Calculations on an inhibitor layer of aniline (bound by aniline → C6H6N* + ½ H2) on bare WC(0001), ending in W (surface cell area 0.88 nm², 1.1 molecules nm⁻²) with r2SCAN+rVV10 (remark: another form of the layer is likelier) yield a mean N-W bond length to the surface of 2.31 Å, a mean C-W bond length to the surface of 2.32 Å, a Bader charge of the largest adsorbed moiety of a molecule, averaged over the molecules of -1.53 e and a supercell dipole moment change from the uninhibited surface, positive when the positive end points to the vacuum of 0.67 e Å.
With r2SCAN+rVV10, we obtain for an inhibitor layer of FC6H4NH2 (bound by FC6H4NH2 → C6H5NF* + ½ H2) on clean (110) surface of tungsten (surface cell area 1.48 nm², 0.7 molecules nm⁻²) a mean N-W bond length to the surface of 2.22 Å, a mean C-W bond length to the surface of 2.37 Å, a Bader charge of the largest adsorbed moiety of a molecule, averaged over the molecules of -1.73 e and a supercell dipole moment change from the uninhibited surface, positive when the positive end points to the vacuum of 0.42 e Å.